{"compound": "solid V(iPr-amd)(C5Me5)Cl", "system": "molecular crystal, space group P21/c, 4 formula units per primitive cell", "method": "rev-vdW-DF2", "⟨V–Cl⟩ [Å]": 2.305, "⟨V–N⟩ [Å]": 2.048, "⟨V–C⟩ [Å]": 2.309, "shortest intermolecular C···H distance [Å]": 2.66, "nearest H–H distance between neighbouring molecules [Å]": 2.12, "nearest C–C distance between neighbouring molecules [Å]": 3.44}